When the Si(111)/α-FeSi2 interface, with segregated Al is calculated with r²SCAN, the γ_int is 1.29 J/m².